| Formula | Space group | Method | Energy of formation [eV per atom] |
|---|---|---|---|
| rhombohedral NiPtTe3 | R-3m, rhombohedral | r2SCAN+rVV10 | -0.3 |
| Nb2P | Pnma | r²SCAN | -0.9 |
| VI2Br | C2/m | r2SCAN+U+rVV10 | -0.7 |
| trigonal CaCePd2P2 | P-3m1, trigonal | r²SCAN | -1.3 |
| triclinic Cu7Mn11O24 | P1, triclinic | r2SCAN+U | -1.6 |
| monoclinic Tl3Cr2PuTe6 | C2/m, monoclinic | r2SCAN+rVV10 | -0.6 |
| hexagonal BaSr | P63/mmc, hexagonal | r²SCAN | 0.0 |
| monoclinic Sr2GaSiP | P21/m, monoclinic | r2SCAN+rVV10 | -0.8 |
| tetragonal Pd5Au2Ga | I4/mmm, tetragonal | r²SCAN | -0.3 |
| tetragonal LaCePd6 | P4/mmm, tetragonal | r²SCAN | -0.8 |
| orthorhombic Au2CuSi | Imm2, orthorhombic | r²SCAN | 0.0 |
| SrMg9Pt2 | I41/amd | r²SCAN | -0.4 |